First-principles data

compound & symmetry & system & method & E_f [eV] \\
\hline
K₂Ca₂Si₂O₇ & P3̄1m & neutral Si vacancy, Si-rich & DFT (r2SCAN) & 13.4 \\